Computed values

compound & space group & case & theory & remark & result \\
\hline
wurtzite Al0.67Sc0.33N containing 4.17 at.% indium relative to total cations & - & stress-free, one quasi-random Al30Sc16In2N48 cell & r2SCAN+rVV10 & - & mean Bader charge of Al 2.49 e; mean Bader charge of Sc 1.88 e; mean Bader charge of In 1.52 e; mean Bader charge of N -2.25 e \\
diamond cubic Si & Fd-3m & Ti on Si's site, charge -1, spin 1/2, about D2d symmetry, nucleus: Si with 4 Si at 2.34 to 2.36 Å, 5.98 Å from the atom with the most spin, mean of 8 alike & HSE06 hybrid DFT & sensitive to the k-mesh; the isotropic part lacks core polarization & principal ²⁹Si hyperfine value (smallest in size) 0.86 MHz; principal ²⁹Si hyperfine value (middle in size) 1.13 MHz; principal ²⁹Si hyperfine value (largest in size) 1.19 MHz \\
OSG (SiCOH) with two methyl groups per three Si atoms (modeled as Si27C18O45H54) & - & one Xe atom, at one cell's bottleneck, centred 1.86 Å from the nearest atom of the undisturbed glass, closest contact Xe to H 3.00 Å & r2SCAN+rVV10 & not checked against measurements; the glass is a bond-switching model; one of the path's saddles is unconfirmed, so the barrier may be too low; a lower path may be missing & barrier to permeation (highest point of the easiest path through the glass, relative to the free gas) 0.48 eV; barrier to diffusion (highest point of the easiest path through the glass, relative to the lowest site) 0.69 eV; zero-point correction to the barrier to permeation 0.01 eV \\
a 2-atom Ti cluster on Co(0001) & - & lowest form found, unreacted with the surface & RPBE & the same calculation in r2SCAN+rVV10 missed its lab check & binding energy per atom against isolated adatoms (positive if bound) -0.06 eV; energy to detach one atom as an isolated adatom -0.11 eV; energy per atom relative to the bulk metal 0.08 eV; binding energy per atom against free atoms (positive if bound) 4.74 eV \\